ScTaO4 [I-4m2] (-3% uniaxial strain along [100]) was studied in GLLB-SC, where its hole effective mass (harmonic mean over directions) equals 2.500 m_e.
Within PBEsol, MgZnSi2O6 [C2/c, #15] is found to have a hole effective mass (harmonic mean over directions) of 4.848 m_e.
AlN [F-43m, #216] was studied in PBE (remark: doubtful), where its hole effective mass (harmonic mean over directions) equals 0.662 m_e.
Within PBEsol, TiSiC2 [P63mc, #186] (applied [1-100]–[0001] shear of +3.38%) is found to have a hole effective mass (harmonic mean over directions) of 0.576 m_e.
MgCd4Zn3O8 [Pm, #6] was studied in r²SCAN, where its hole effective mass (harmonic mean over directions) equals 0.463 m_e.
Sc5In2N7 [C2/m, #12] was studied in PBEsol, where its hole effective mass (harmonic mean over directions) equals 0.514 m_e.
Ga3P2As [Imm2, #44] was studied in PBEsol+SOC, where its hole effective mass (harmonic mean over directions) equals 0.144 m_e.
Within r2SCAN+rVV10, Cs2Pb2Cl3I3 [P-4m2, #115] is found to have a hole effective mass (harmonic mean over directions) of 0.202 m_e.
KLaZrTiO6 [P2/m] was studied in PBE+U (remark: doubtful), where its hole effective mass (harmonic mean over directions) equals 1.426 m_e.
ZnSnO3 [R32, #155] was studied in r2SCAN+rVV10, where its hole effective mass (harmonic mean over directions) equals 1.645 m_e.
BiNbO4 [Pnna, #52] (applied [100]–[010] shear of +4.5%) was studied in WC, where its hole effective mass (harmonic mean over directions) equals 2.323 m_e.
Sc2GeSb2S7 [P-3m1] was studied in LDA, where its hole effective mass (harmonic mean over directions) equals 0.606 m_e.
Within WC, InAl3P4 [R3m, #160] (biaxially strained by +1.5% in the (10-10) plane) is found to have a hole effective mass (harmonic mean over directions) of 0.333 m_e, an E(ε) − E(0) of 4.680 meV per atom and a mean in-plane stress σ∥ (positive = tensile) of 2.243 GPa.
In5AlP6 [P-4m2] (+2.4% uniaxial strain along [001]) was studied in WC, where its hole effective mass (harmonic mean over directions) equals 0.131 m_e.
LaYAl2O6 [Imm2] was studied in PBE (remark: doubtful), where its hole effective mass (harmonic mean over directions) equals 1.024 m_e.
Ga2In3P5 [Imm2, #44] was studied in PBEsol, where its hole effective mass (harmonic mean over directions) equals 0.154 m_e.